DFT results

crystal	space group	method	remark	result	experiment
rubidium manganese bromide RbMnBr₄	R3̄	DFT (PBE)	-	energy of formation -1.05 eV/atom	-
K2RuVO6	I4mm	a learned potential, which relaxed it where DFT didn't	-	volume, as a learned potential alone relaxes it 11.96 Å³ per atom; formation energy, as a learned potential alone relaxes it -1.757 eV per atom; energy above rivals, as a learned potential alone relaxes it 130 meV per atom	-
Li7Si2	P-3m1	hybrid DFT (HSE06)	-	energy of formation -0.23 eV/atom	-
silver iron chloride Ag₃FeCl₆	P2₁/c	r²SCAN+rVV10	-	energy of formation -0.86 eV/atom	-
CsAgAs₂O₆	P1	DFT (r2SCAN)	-	density 4.50 g/cm³; energy above competing phases 48 meV/atom; cohesive energy 3.93 eV/atom	-
BaSmBi intermetallic	I4/mmm	DFT (r2SCAN)	4f moments left out	largest atomic moment 0.38 μB; magnetisation 0.08 T; size of the spin polarisation at Fermi level 55 %; lead of parallel spins over the best other order 4 meV per magnetic atom	-
BiScO2Cl2	P4mm	r²SCAN+rVV10	-	energy of formation -2.33 eV/atom	-
manganese carbide Mn₃C	I4̄2m	DFT (r2SCAN)	-	net moment 0.00 μB/atom	-
half-Heusler LiCdP	F-43m	DFT (r2SCAN)	-	volume 18.8 Å³/atom	-
Na4MnN3	C2/m	DFT (r2SCAN)	-	density 2.16 g/cm³; energy above competing phases 36 meV/atom; cohesive energy 3.00 eV/atom	-
Ba2ScTaS6	P-3m1	r²SCAN+rVV10	-	net moment 0.00 μB/atom	-
RbAuCl3	P42/mnm	r²SCAN+rVV10	-	density 4.62 g/cm³; energy above competing phases 6 meV/atom; cohesive energy 2.97 eV/atom	-
lanthanum copper indium oxide La₂CuInO₆	P2₁/c	DFT (r2SCAN)	-	density 7.10 g/cm³; energy above competing phases 60 meV/atom; cohesive energy 5.59 eV/atom	-
LaYNiMnO₆	P1̄	DFT (r2SCAN)	-	volume 11.2 Å³/atom	-
C15 PuMn₂	Fd3̄m	DFT (PBE)	-	density 12.63 g/cm³; energy above competing phases 100 meV/atom; cohesive energy 3.63 eV/atom; states at Fermi level 2.74 per eV per atom	density 11.95 g/cm³ (Cu2Mg type, X-ray)
cobalt aluminum boride Co₂AlB	Fm3̄m	DFT (r2SCAN)	-	volume 9.3 Å³/atom	-